Within HSE06 hybrid DFT, the (111) face of half-Heusler VRuSb (outermost layer V, subsurface Ru, from the bulk band edges) is found to have an ionisation energy of 4.53 eV.
Within HSE06 hybrid DFT, the (201) face of V2MoO8 [C2/m] (outermost layer a half layer of MoO, subsurface O, from the bulk band edges) is found to have an ionisation energy of 7.47 eV.